With r2SCAN with HSE06 band edges, we obtain for the point defect Pb_i in Pb2B2O5 (P1) (remark: further charges may be stable) an unpaired electron count at charge +2 of 0.00, an unpaired electron count at charge +1 of 1 and an unpaired electron count at charge 0 of 0.00.

Calculations on Cu vacancy in CuP10 (P-1) (site 2i at 0.23 0.12 0.47) with r2SCAN+rVV10 with HSE06 band edges (remark: further charges may be stable) yield an unpaired electron count at charge +1 of 0.00, an unpaired electron count at charge 0 of 1 and an unpaired electron count at charge -1 of 0.00.

Calculations on the point defect Vac_H in C15H10CdO6 (P2/c) (on the 4g position, fractional coordinates 0.47, 0.07, 0.1) with r2SCAN+rVV10 with HSE06 band edges yield an unpaired electron count at charge +1 of 0.00 and an unpaired electron count at charge 0 of 1.

Calculations on the point defect O_i in PtP2O6 (Pmna) with r2SCAN with HSE06 band edges (remark: further charges may be stable) yield an unpaired electron count at charge 0 of 0.00, an unpaired electron count at charge -1 of 1 and an unpaired electron count at charge -2 of 0.00.

Calculations on the point defect As_i in CuPt-ordered GaAs0.5P0.5 with r2SCAN with HSE06 band edges yield an unpaired electron count at charge +1 of 0.00, an unpaired electron count at charge 0 of 1 and an unpaired electron count at charge -1 of 0.00.

With r2SCAN with HSE06 band edges, we obtain for the point defect Vac_O in SmBO3 (P-1) (2i site at (0.03, 0.03, 0.77)) (remark: further charges may be stable) an unpaired electron count at charge +2 of 0.00, an unpaired electron count at charge 0 of 0.00, an unpaired electron count at charge -1 of 1 and an unpaired electron count at charge -2 of 0.00.

With r2SCAN with HSE06 band edges, we obtain for Ca vacancy in CaSe2O5 (Pbca) an unpaired electron count at charge +2 of 2, an unpaired electron count at charge 0 of 0.00, an unpaired electron count at charge -1 of 1 and an unpaired electron count at charge -2 of 0.00.

Calculations on the point defect Vac_N in ordered Ga0.125Al0.875N (Cm) (4b position, fractional coordinates 0.15, 0.25, 0.17) with r2SCAN with HSE06 band edges yield an unpaired electron count at charge +3 of 0.00, an unpaired electron count at charge +2 of 1, an unpaired electron count at charge +1 of 0.00, an unpaired electron count at charge 0 of 1, an unpaired electron count at charge -1 of 0.00 and an unpaired electron count at charge -2 of 1.

With r2SCAN with HSE06 band edges, we obtain for the point defect C_Nb in B-Nb2O5 an unpaired electron count at charge +3 of 2 and an unpaired electron count at charge -1 of 0.00.

Calculations on the point defect O_i in 3R-CuRhO2 with r2SCAN with HSE06 band edges (remark: further charges may be stable) yield an unpaired electron count at charge 0 of 2.

Calculations on the point defect N_O in RbNbO3 (P4mm) (2c position, (x, y, z) = (0.5, 0, 0.6)) with r2SCAN with HSE06 band edges yield an unpaired electron count at charge +2 of 1, an unpaired electron count at charge +1 of 0.00, an unpaired electron count at charge 0 of 1 and an unpaired electron count at charge -1 of 0.00.

Calculations on interstitial Cd in MgCdTe2 (P3m1) with r2SCAN+rVV10 with HSE06 band edges (remark: further charges may be stable) yield an unpaired electron count at charge +2 of 0.00, an unpaired electron count at charge +1 of 1 and an unpaired electron count at charge 0 of 0.00.

With r2SCAN+rVV10 with HSE06 band edges, we obtain for Sb on Ge's site in Sr2GeSe4 (Ama2) an unpaired electron count at charge +1 of 0.00, an unpaired electron count at charge 0 of 1 and an unpaired electron count at charge -1 of 0.00.

Calculations on the point defect As_Ga in Ga5As3Se3 (Pmm2) (1a position with (x, y, z) = (0, 0, 0)) with r2SCAN+rVV10 with HSE06 band edges (remark: further charges may be stable) yield an unpaired electron count at charge +1 of 1 and an unpaired electron count at charge 0 of 0.00.

With r2SCAN with HSE06 band edges, we obtain for the point defect Ga_Ge in SrGa2Ge2O8 (P2_1/c) (crystallographic site 4e, x/a = 0.06, y/b = 0.08, z/c = 0.74) an unpaired electron count at charge +1 of 0.00, an unpaired electron count at charge 0 of 1 and an unpaired electron count at charge -1 of 0.00.

With r2SCAN with HSE06 band edges, we obtain for the point defect O_i in ordered Sr0.5Ca0.5CO3 (Pmc2_1) an unpaired electron count at charge +1 of 1, an unpaired electron count at charge 0 of 0.00, an unpaired electron count at charge -1 of 1 and an unpaired electron count at charge -2 of 0.00.

Calculations on the point defect Nb_Mo in Mg3MoN4 (Pmn2_1) with r2SCAN with HSE06 band edges (remark: further charges may be stable) yield an unpaired electron count at charge +3 of 0.00, an unpaired electron count at charge 0 of 1 and an unpaired electron count at charge -1 of 0.00.

Calculations on the point defect Si_P in YP5 (P2_1/m) (crystallographic site 4f, (x, y, z) = (0.38, 0.59, 0.05)) with r2SCAN with HSE06 band edges yield an unpaired electron count at charge 0 of 1 and an unpaired electron count at charge -1 of 0.00.

Calculations on the point defect Vac_S in Rb3Pr3P4S16 (P-1) (2i site at (0.27, 0.08, 0.7)) with r2SCAN+rVV10 with HSE06 band edges (remark: further charges may be stable) yield an unpaired electron count at charge +2 of 0.00, an unpaired electron count at charge +1 of 1 and an unpaired electron count at charge 0 of 0.00.

With r2SCAN with HSE06 band edges, we obtain for the point defect Al_Sc in Sr6Sc2Al4O15 (C2) (remark: further charges may be stable) an unpaired electron count at charge +2 of 0.00, an unpaired electron count at charge +1 of 1, an unpaired electron count at charge 0 of 0.00 and an unpaired electron count at charge -2 of 0.00.

With r2SCAN+rVV10 with HSE06 band edges, we obtain for the point defect O_P in CuIn3P2Te2 (P-4m2) (remark: further charges may be stable) an unpaired electron count at charge 0 of 1 and an unpaired electron count at charge -1 of 0.00.

With r2SCAN with HSE06 band edges, we obtain for Cs on Ba's site in CsBa2Ta3O10 (P4/mmm) (remark: further charges may be stable) an unpaired electron count at charge 0 of 1 and an unpaired electron count at charge -1 of 0.00.

Calculations on the point defect Se_Cd in ordered CdSe0.5S0.5 (P-4m2) with r2SCAN+rVV10 with HSE06 band edges (remark: further charges may be stable) yield an unpaired electron count at charge +2 of 0.00, an unpaired electron count at charge +1 of 1 and an unpaired electron count at charge 0 of 0.00.

With r2SCAN with HSE06 band edges, we obtain for the point defect Al_N in 4H-AlN (2a position with (x, y, z) = (0, 0, 0.31)) (remark: further charges may be stable) an unpaired electron count at charge +4 of 0.00, an unpaired electron count at charge +3 of 1, an unpaired electron count at charge +2 of 2, an unpaired electron count at charge +1 of 1, an unpaired electron count at charge 0 of 0.00 and an unpaired electron count at charge -1 of 1.